Calculated properties

* Fe51Co25B24 amorphous alloy: r²SCAN (remark: a learned potential made the glass) mass density 7.574 g/cm³, average coordination number 12.1, average distance between bonded atoms 2.429 Å, energy of formation -0.00928 eV per atom
* amorphous 49.3Al2O3·50.7ZrO2: r²SCAN (remark: a learned potential made the glass) dielectric constant κ (static) 13.1
* a-Y0.92Si0.08O1.278N0.174: r2SCAN with HSE06's shift (remark: a learned potential made the glass) calculated optical band gap (Tauc) 3.93 eV, refractive index at 633 nm 2.039
* a-(In2O3)0.341(Ga2O3)0.246(ZnO)0.413: r2SCAN with HSE06's shift (remark: a learned potential made the glass) refractive index at 633 nm 2.040